Computed values

Formula  Symmetry  Functional  Result  experiment
Cu-Au-Zn-Al compound CuAu4Zn2Al  No. 166  r²SCAN  interband part of Im ε(ω) at a photon energy of 0.5 eV 34; interband part of Im ε(ω) at a photon energy of 0.75 eV 27; interband part of Im ε(ω) at a photon energy of 1 eV 13; interband part of Im ε(ω) at a photon energy of 1.25 eV 8.3; interband part of Im ε(ω) at a photon energy of 1.5 eV 8.7; interband part of Im ε(ω) at a photon energy of 2 eV 13  -
Rb2BaMgBr6  P21/c  r2SCAN+rVV10  Rb 4p electron count per atom (filled states) 6.0; occupied Rb 4p band center relative to the valence band maximum -8.87 eV; Ba 5p electron count per atom (filled states) 6.0; occupied Ba 5p band center relative to the valence band maximum -10.94 eV; Br 4p electron count per atom (filled states) 5.8; occupied Br 4p band center relative to the valence band maximum -0.84 eV  -
rock salt RbCl  No. 225  HSE06  calculated electronic band gap 6.3 eV  band gap = 8.3 eV
Ca-Mg-Ga compound CaMg6Ga6  No. 71  r²SCAN  C44 19.0 GPa; C55 21.0 GPa; C66 26.7 GPa  -